Q: What does r2SCAN+U give for Rb7V2F11 (Cmmm)?
A: The largest atomic magnetic moment is 2.21 μB, the magnetic polarization J is 0.00 T and the lowest energy among non-FM spin configurations, referenced to FM is -49 meV per magnetic atom.